At the r²SCAN+rVV10 level, HgMo3Se6 [P-6m2] (remark: without LO-TO splitting) shows a highest zone-center phonon frequency of 355 cm⁻¹.